Calculated properties

Crystal & Space group & System & Functional & Remark & Result \\
\hline
FrAsTeO$_{6}$ & P312, #149 & fluorine on the oxygen site, on 1 of 18 sublattice sites & PBEsol & doubtful: the cell isn't fully relaxed & cell spin magnetic moment 1 Bohr magnetons; largest local spin magnetic moment μ$_{spin}$ 0.173 Bohr magnetons \\
ZrVO$_{4}$ & P2/c, #13 & neutral vacant zirconium site, supercell size: 24 atoms & SOGGA11 & - & cell spin magnetic moment 0.000 Bohr magnetons; largest local spin magnetic moment μ$_{spin}$ 0.000 Bohr magnetons \\
4H-stannic sulfide & - & zinc on the tin site, on 1 of 8 sublattice sites & r2SCAN & - & cell spin magnetic moment 2 Bohr magnetons; largest local spin magnetic moment μ$_{spin}$ 0.251 Bohr magnetons \\
In2CrMnO6 & P1 & N substituting for O (site 4 of 6), 1 in 18 & r2SCAN & - & cell spin magnetic moment 20 Bohr magnetons; largest local spin magnetic moment μ$_{spin}$ 3.491 Bohr magnetons \\
Ba6Ni5O15 & R32 & Ca substituting for Ba (8-fold site), 1 in 6 & r2SCAN & - & cell spin magnetic moment 2.001 Bohr magnetons; largest local spin magnetic moment μ$_{spin}$ 1.616 Bohr magnetons \\
CrPd14Ga & P4/mmm & neutral Pd vacancy (site 3 of 5), 32-atom cell & PBEsol & doubtful & cell spin magnetic moment 5.319 Bohr magnetons \\
CdI2-type SiS2 & P-3m1 & W substituting for Si, 1 in 24 & r2SCAN+rVV10 & - & cell spin magnetic moment 2 Bohr magnetons; largest local spin magnetic moment μ$_{spin}$ 1.111 Bohr magnetons \\
MnAl$_{2}$ & Cmcm, #63 & - & LDA & - & cell spin magnetic moment 24.75 Bohr magnetons; largest local spin magnetic moment μ$_{spin}$ 2.376 Bohr magnetons \\
thortveitite-type scandium digermanate & - & arsenic on the germanium site, on 1 of 8 sublattice sites & r2SCAN+D3(BJ)-ATM & - & cell spin magnetic moment 1 Bohr magnetons; largest local spin magnetic moment μ$_{spin}$ 0.211 Bohr magnetons \\
ZrSSe & Pmn2$_{1}$, #31 & neutral vacant selenium site (site 2 of 2), supercell size: 24 atoms & r2SCAN & doubtful: the moment doesn't fit the electron count, so bands are partly filled on this k-mesh & cell spin magnetic moment 1.758 Bohr magnetons; largest local spin magnetic moment μ$_{spin}$ 0.304 Bohr magnetons \\
SrHOI & C2/m, #12 & neutral vacant hydrogen site, supercell size: 32 atoms & r2SCAN & - & cell spin magnetic moment 1 Bohr magnetons; largest local spin magnetic moment μ$_{spin}$ 0.565 Bohr magnetons \\
Ag$_{2}$ZnSiTe$_{4}$ & I$\bar{4}$, #82 & iodine on the tellurium site, on 1 of 20 sublattice sites & SCAN+rVV10 & - & cell spin magnetic moment 1 Bohr magnetons; largest local spin magnetic moment μ$_{spin}$ 0.199 Bohr magnetons \\
monoclinic nickel tungsten oxide & - & indium on the nickel site, on 1 of 4 sublattice sites & AM05 & not the ground state & cell spin magnetic moment 5 Bohr magnetons; largest local spin magnetic moment μ$_{spin}$ 1.378 Bohr magnetons \\
CuSiO3 & Pmma & Li substituting for Si, 12.5% Li & HLE16 & not the ground state; doubtful: the moment doesn't fit the electron count, so bands are partly filled on this k-mesh & cell spin magnetic moment 7.699 Bohr magnetons; largest local spin magnetic moment μ$_{spin}$ 0.742 Bohr magnetons \\
Cr$_{2}$MnZnF$_{8}$ & C2/m, #12 & neutral lithium interstitial, supercell size: 24 atoms & r2SCAN+rVV10 & not the ground state & cell spin magnetic moment 25 Bohr magnetons; largest local spin magnetic moment μ$_{spin}$ 4.376 Bohr magnetons \\
rhombohedral BiAlO$_{3}$ & R3c, #161 & copper on the bismuth site, on 1 of 8 sublattice sites & PBEsol & - & cell spin magnetic moment 2 Bohr magnetons; largest local spin magnetic moment μ$_{spin}$ 0.742 Bohr magnetons \\
In5Ga2AlN8 & P3m1 & neutral N vacancy (site 7 of 8), 48-atom cell & BEEF-vdW & doubtful & cell spin magnetic moment 0.192 Bohr magnetons; largest local spin magnetic moment μ$_{spin}$ 0.015 Bohr magnetons \\
In$_{2}$AsSb & P1, #1 & neutral vacant antimony site (site 1 of 2), supercell size: 32 atoms & PBEsol & doubtful & cell spin magnetic moment 0.493 Bohr magnetons; largest local spin magnetic moment μ$_{spin}$ 0.055 Bohr magnetons \\
RbCa2Cl5 & Immm & neutral Cl vacancy (3-fold site), 32-atom cell & r2SCAN+D4 & - & cell spin magnetic moment 1 Bohr magnetons; largest local spin magnetic moment μ$_{spin}$ 0.060 Bohr magnetons \\
BeCN2 & I-42d & Sb substituting for Be, 1 in 12 & TM & - & cell spin magnetic moment 1 Bohr magnetons; largest local spin magnetic moment μ$_{spin}$ 0.343 Bohr magnetons \\
MgCu$_{2}$SiS$_{4}$ & Pmn2$_{1}$, #31 & scandium on the copper site, on 1 of 8 sublattice sites & r2SCAN+rVV10 & - & cell spin magnetic moment 1.952 Bohr magnetons; largest local spin magnetic moment μ$_{spin}$ 0.582 Bohr magnetons \\
Na$_{2}$Cu$_{3}$Ge$_{4}$O$_{12}$ & P$\bar{1}$, #2 & antimony on the germanium site (5-fold site), on 1 of 8 sublattice sites & r2SCAN & not the ground state; doubtful & cell spin magnetic moment 5 Bohr magnetons \\
UNI & - & neutral vacant nitrogen site in a sheet, supercell size: 24 atoms & r2SCAN & - & cell spin magnetic moment 19 Bohr magnetons; largest local spin magnetic moment μ$_{spin}$ 1.888 Bohr magnetons \\
barium nickel vanadate (BaNi$_{2}$V$_{2}$O$_{8}$) & R$\bar{3}$, #148 & sulfur on the oxygen site (site 2 of 2), on 1 of 32 sublattice sites & PBEsol & - & cell spin magnetic moment 0.000 Bohr magnetons; largest local spin magnetic moment μ$_{spin}$ 1.370 Bohr magnetons \\
M-type LuTaO4 & C2/c & Re substituting for Lu, 1 in 4 & r2SCAN & - & cell spin magnetic moment 2 Bohr magnetons; largest local spin magnetic moment μ$_{spin}$ 1.208 Bohr magnetons \\
YScAl$_{2}$N$_{4}$ & R3m, #160 & lead on the yttrium site, on 1 of 4 sublattice sites & BLYP & - & cell spin magnetic moment 0.905 Bohr magnetons; largest local spin magnetic moment μ$_{spin}$ 0.144 Bohr magnetons \\
CaZrSi2O7 & C2 & Sb substituting for Si, 1 in 6 & AM05 & - & cell spin magnetic moment 1 Bohr magnetons; largest local spin magnetic moment μ$_{spin}$ 0.220 Bohr magnetons \\
Bi$_{3}$InSe$_{6}$ & Cm, #8 & germanium on the bismuth site (site 1 of 3), on 1 of 9 sublattice sites & PBEsol & doubtful: the moment doesn't fit the electron count, so bands are partly filled on this k-mesh & cell spin magnetic moment 0.556 Bohr magnetons; largest local spin magnetic moment μ$_{spin}$ 0.097 Bohr magnetons \\
Cs$_{4}$TeHI & I4mm, #107 & neutral vacant cesium site (next to 2 H), supercell size: 35 atoms & DD-RSH-CAM & - & cell spin magnetic moment 1 Bohr magnetons; largest local spin magnetic moment μ$_{spin}$ 0.260 Bohr magnetons \\
chalcopyrite-type CuPN$_{2}$ & - & gallium on the phosphorus site, on 1 of 8 sublattice sites & PBEsol & - & cell spin magnetic moment 2 Bohr magnetons; largest local spin magnetic moment μ$_{spin}$ 0.205 Bohr magnetons \\
Mg$_{2}$Cd$_{4}$SeTe$_{5}$ & P3m1, #156 & iodine on the tellurium site (site 1 of 5), on 1 of 15 sublattice sites & HSE06 & doubtful & cell spin magnetic moment 0.000 Bohr magnetons; largest local spin magnetic moment μ$_{spin}$ 0.000 Bohr magnetons \\
Sr$_{2}$CuF$_{6}$ & Cmce, #64 & aluminum on the copper site, on 1 of 4 sublattice sites & r2SCAN & - & cell spin magnetic moment 2 Bohr magnetons; largest local spin magnetic moment μ$_{spin}$ 0.765 Bohr magnetons \\